{"formula": "baddeleyite-type HfO2", "case": "Pd_{Hf}, spin-polarized, total moment 1 μB at charge state -1 and 0 μB at charge state -2, not the lowest-energy structure but a metastable one at charge state -1", "xc": "r2SCAN", "remark": "a lower electronic state was found; the carrier changes its orbital on the way; from an extrapolated curve; such barriers missed their lab check, and real ones can be far lower", "classical capture barrier from the configuration-coordinate curves (electron capture at charge -1) [eV]": 0.34}
{"formula": "low quartz (SiO2)", "case": "S_{O}-Va_{O} complex, spin-polarized, total moment 1 μB at charge state -1 and 0 μB at charge state -2, not the lowest-energy structure but a metastable one at charge state -1", "xc": "HISS", "remark": "the same atoms are lower as another defect; it has rearranged away from the named sites; one vibration describes it poorly; the carrier changes its orbital on the way; such barriers missed their lab check, and real ones can be far lower", "classical capture barrier from the configuration-coordinate curves (electron capture at charge -1) [eV]": 0.61, "Marcus capture barrier (electron capture at charge -1) [eV]": 0.25, "Marcus capture barrier (hole capture at charge -2) [eV]": 2.22}
{"formula": "β-Ga2O3", "sg": "C2/m", "case": "Li on Ga's site, on the Ga site with 4 O neighbours at a mean 1.84 Å, net spin 2 μB at charge 0 and 1 μB at charge -1", "xc": "HSE06", "remark": "the carrier changes its orbital on the way; the host also self-traps holes; from an extrapolated curve; such barriers missed their lab check, and real ones can be far lower", "classical capture barrier from the configuration-coordinate curves (hole capture at charge -1) [eV]": 0.01}
{"formula": "hexagonal GaN", "case": "Sc_{Ga}-Va_{Ga} complex, N↑ − N↓ equivalent to 1 μB at q = -2 and 0 μB at q = -3", "xc": "HSE06", "remark": "the carrier changes its orbital on the way; such barriers missed their lab check, and real ones can be far lower", "classical capture barrier from the configuration-coordinate curves (electron capture at charge -2) [eV]": 0.06, "Marcus capture barrier (electron capture at charge -2) [eV]": 0.08, "Marcus capture barrier (hole capture at charge -3) [eV]": 1.00}
{"formula": "4H-SiC", "case": "F_{C}-Va_{Si} complex, hexagonal (h) Si site and quasicubic (k) C site, spin moment 1 μB (q = -2) and 0 μB (q = -3), metastable at q = -3", "xc": "HISS", "remark": "such barriers missed their lab check, and real ones can be far lower", "classical capture barrier from the configuration-coordinate curves (electron capture at charge -2) [eV]": 0.00, "Marcus capture barrier (electron capture at charge -2) [eV]": 0.00}
{"formula": "InGaZnO4", "sg": "P2/m, monoclinic", "case": "F_{i}, ordered-cation model, N↑ − N↓ equivalent to 3 μB at q = +2 and 2 μB at q = +1, q = +1 not in its lowest-energy configuration but a metastable one", "xc": "HSE06", "remark": "the same atoms are lower as another defect; the carrier changes its orbital on the way; such barriers missed their lab check, and real ones can be far lower", "classical capture barrier from the configuration-coordinate curves (hole capture at charge +1) [eV]": 0.23}
{"formula": "diamond cubic Si", "sg": "Fd-3m, cubic", "case": "Cl_{Si}, N↑ − N↓ equivalent to 1 μB at q = +2 and 0 μB at q = +1", "xc": "r2SCAN", "remark": "the spin is unsure; may be a broken-symmetry spin state; one charge would lose its carrier to a band; such barriers missed their lab check, and real ones can be far lower", "classical capture barrier from the configuration-coordinate curves (hole capture at charge +1) [eV]": 0.07, "Marcus capture barrier (hole capture at charge +1) [eV]": 0.07}
{"formula": "CuAu-I ordered InGaAs2", "case": "Ir_{Ga}, N↑ − N↓ equivalent to 1 μB at q = +1 and 2 μB at q = 0", "xc": "DD-r2SCAN", "remark": "the spin is unsure; from an extrapolated curve; such barriers missed their lab check, and real ones can be far lower", "classical capture barrier from the configuration-coordinate curves (hole capture at charge 0) [eV]": 0.18}
{"formula": "diamond-cubic Ge", "sg": "Fd-3m, cubic", "case": "Sn_{Ge}-H_{i} complex, spin-polarized, total moment 0 μB at charge state +1 and 1 μB at charge state 0, not the lowest-energy structure but a metastable one at charge state +1", "xc": "DD-r2SCAN", "remark": "one charge is never the lowest (negative U); the pair isn't bound at some charges; one charge would lose its carrier to a band; the carrier changes its orbital on the way; such barriers missed their lab check, and real ones can be far lower", "classical capture barrier from the configuration-coordinate curves (hole capture at charge 0) [eV]": 0.14, "Marcus capture barrier (hole capture at charge 0) [eV]": 0.16}
{"formula": "c-In2O3", "case": "Va_{O}-Va_{O} complex, spin-polarized, total moment 1 μB at charge state +3 and 0 μB at charge state +2, not the lowest-energy structure but a metastable one at charge state +3", "xc": "r2SCAN", "remark": "one charge is never the lowest (negative U); the pair isn't bound at some charges; the host also self-traps holes; such barriers missed their lab check, and real ones can be far lower", "classical capture barrier from the configuration-coordinate curves (hole capture at charge +2) [eV]": 0.00, "Marcus capture barrier (hole capture at charge +2) [eV]": 0.00}
{"formula": "β-Si3N4", "sg": "P6_3/m, hexagonal", "case": "Mg_{Si}-Va_{N} complex, at the N site with 3 Si neighbors (average distance 1.74 Å), spin moment 1 μB in the -2 charge state and 0 μB in the -3 charge state", "xc": "HISS", "remark": "the pair isn't bound at some charges; such barriers missed their lab check, and real ones can be far lower", "classical capture barrier from the configuration-coordinate curves (electron capture at charge -2) [eV]": 0.02, "Marcus capture barrier (electron capture at charge -2) [eV]": 0.02}
{"formula": "alpha-Al2O3", "sg": "R-3c, rhombohedral", "case": "Ru_{Al}, spin-polarized, total moment 1 μB at charge state -2 and 2 μB at charge state -3, not the lowest-energy structure but a metastable one at charge state -2", "xc": "r2SCAN", "remark": "one charge is never the lowest (negative U); the carrier changes its orbital on the way; such barriers missed their lab check, and real ones can be far lower", "classical capture barrier from the configuration-coordinate curves (electron capture at charge -2) [eV]": 0.16}
{"formula": "w-AlN", "case": "C_{i}, spin-polarized, total moment 2 μB at charge state 0 and 1 μB at charge state -1, not the lowest-energy structure but a metastable one at charge state 0", "xc": "r2SCAN", "remark": "the spin is unsure; such barriers missed their lab check, and real ones can be far lower", "classical capture barrier from the configuration-coordinate curves (electron capture at charge 0) [eV]": 0.11, "Marcus capture barrier (electron capture at charge 0) [eV]": 0.13, "classical capture barrier from the configuration-coordinate curves (hole capture at charge -1) [eV]": 1.95, "Marcus capture barrier (hole capture at charge -1) [eV]": 0.92}